Task: estimate the r2SCAN result for ZrRhCuGa (space group No. 216).
Answer: 4d orbital population per Zr atom (occupied states) 3.1, DOS-weighted average of E − E<sub>F</sub> over occupied Zr 4d states -2.74 eV, 4d orbital population per Rh atom (occupied states) 8.3, DOS-weighted average of E − E<sub>F</sub> over occupied Rh 4d states -2.76 eV, 3d orbital population per Cu atom (occupied states) 9.7 and DOS-weighted average of E − E<sub>F</sub> over occupied Cu 3d states -3.45 eV

Task: estimate the r2SCAN result for Ti<sub>2</sub>MoP<sub>2</sub> (space group No. 127).
Answer: 3d orbital population per Ti atom (occupied states) 3.0, DOS-weighted average of E − E<sub>F</sub> over occupied Ti 3d states -2.68 eV, 4d orbital population per Mo atom (occupied states) 5.5, DOS-weighted average of E − E<sub>F</sub> over occupied Mo 4d states -2.79 eV, 3p orbital population per P atom (occupied states) 3.6 and DOS-weighted average of E − E<sub>F</sub> over occupied P 3p states -5.18 eV

Task: estimate the r2SCAN result for RbCoIrS<sub>3</sub> (space group No. 11).
Answer: 4p orbital population per Rb atom (occupied states) 6.0, normalized first moment of the occupied Rb 4p projected density of states about the VBM -11.64 eV, 3d orbital population per Co atom (occupied states) 7.6, normalized first moment of the occupied Co 3d projected density of states about the VBM -2.71 eV, 5d orbital population per Ir atom (occupied states) 7.6 and normalized first moment of the occupied Ir 5d projected density of states about the VBM -3.07 eV

Task: estimate the r2SCAN+rVV10 result for Ba<sub>2</sub>YAlTe<sub>5</sub> (space group No. 36).
Answer: 5p orbital population per Ba atom (occupied states) 6.0, normalized first moment of the occupied Ba 5p projected density of states about the VBM -12.93 eV, 4d orbital population per Y atom (occupied states) 1.8, 3p orbital population per Al atom (occupied states) 1.9, 5s orbital population per Te atom (occupied states) 1.8 and normalized first moment of the occupied Te 5s projected density of states about the VBM -10.23 eV

Q: What does r2SCAN give for Ti<sub>5</sub>TaZn<sub>4</sub> (space group No. 123)?
A: The 3d orbital population per Ti atom (occupied states) is 3.1, the DOS-weighted average of E − E<sub>F</sub> over occupied Ti 3d states is -1.38 eV, the 5d orbital population per Ta atom (occupied states) is 4.2, the DOS-weighted average of E − E<sub>F</sub> over occupied Ta 5d states is -1.50 eV, the 3d orbital population per Zn atom (occupied states) is 9.9 and the DOS-weighted average of E − E<sub>F</sub> over occupied Zn 3d states is -7.29 eV.

Task: estimate the r2SCAN+U result for LaMgNiFeO<sub>6</sub> (space group No. 7).
Answer: 5d orbital population per La atom (occupied states) 1.2, DOS-weighted average of E − E<sub>F</sub> over occupied La 5d states -3.55 eV, 4f orbital population per La atom (occupied states) 0.2, DOS-weighted average of E − E<sub>F</sub> over occupied La 4f states -2.44 eV, 3d orbital population per Ni atom (occupied states) 8.1 and DOS-weighted average of E − E<sub>F</sub> over occupied Ni 3d states -3.55 eV

Q: What does r2SCAN+U give for Ni<sub>5</sub>FeO<sub>4</sub>(BO<sub>3</sub>)<sub>2</sub> (space group No. 26)?
A: The 3d orbital population per Ni atom (occupied states) is 8.2, the normalized first moment of the occupied Ni 3d projected density of states about the VBM is -3.05 eV, the 3d orbital population per Fe atom (occupied states) is 5.7, the normalized first moment of the occupied Fe 3d projected density of states about the VBM is -6.13 eV, the 2p orbital population per B atom (occupied states) is 1.0 and the normalized first moment of the occupied B 2p projected density of states about the VBM is -5.70 eV.

Task: estimate the r2SCAN result for Lu<sub>5</sub>GaS<sub>9</sub> (space group No. 2).
Answer: 3p orbital population per S atom (occupied states) 4.7 and normalized first moment of the occupied S 3p projected density of states about the VBM -2.03 eV